Calculated properties

Q: What does revPBE give for a free-standing 2D crystal of NbWS₂Se₂ (strained -1.6% along both in-plane axes) (remark: doubtful)?
A: The electron work function is 5.3 eV.

Q: What does HSE06@PBE give for SnGeSi₄N₈ in Pm?
A: The theoretical E_g (direct) is 4.265 eV.

Task: estimate the r²SCAN result for Y3ScCu4 in Im-3m.
Answer: atomic volume 20 A^3/atom

Task: estimate the HSE06@PBE result for Sn₃Ge₃N₈ in R3 ((0001)-plane biaxial strain: -0.8%).
Answer: theoretical E_g 1.9 eV

Task: estimate the HSE06@PBE result for a free-standing 2D crystal of germanium selenide (+6% uniaxial strain along the shortest lattice vector) (remark: doubtful: the k-points may have missed a band edge, or a crossing of bands).
Answer: theoretical E_g 0.9 eV

Task: estimate the MACE-MPA-0 (machine-learned potential) result for Si₂CO₆ in C222.
Answer: frequency of the lowest Γ-point optical mode (negative values denote imaginary frequencies) -158.4 1/cm

Q: What does PET-MAD-S 1.6 (machine-learned potential) give for In₇GaAs₈ in Pm?
A: The formation energy from the elements is -0.4 eV per atom.

Task: estimate the r²SCAN result for Li2La2Ti3Se10 in I4/mmm (at 4 GPa).
Answer: electronic DOS in a window of about ±0.4 eV centered on the Fermi energy 0.139 states/eV per atom

Task: estimate the LDA result for BaSrZrTiO6 in Pmm2.
Answer: K_0 163 GPa

Q: What does TPSS give for zirconium titanate in P4̄m2?
A: The atomic volume is 11 A^3/atom.

Q: What does GGA-PBE give for MgPdF₄ in Cmmm?
A: The largest F–ligand distance in the first coordination shell is 2.183 angstrom.

Q: What does GGA-PBEsol give for a free-standing 2D crystal of CuGaSeTe (remark: doubtful)?
A: The electron work function is 4.9 eV.